Calculated properties

r2SCAN+rVV10 gives the band of the bend of OH bonded to Ir and Si (one mode per cell) at the reacting site after the step O-H* + Ir(EtCp)(cod) → O-Ir(cod)* + EtCpH (cod = 1,5-cyclooctadiene) on OH-terminated α-cristobalite SiO2(101) with 4.9 single Si-OH groups per nm² (computational cell 1.6 nm² in area) (remark: not checked against measurements; the product may have lower forms) an infrared intensity per cell for polarization perpendicular to the surface of 49 km/mol.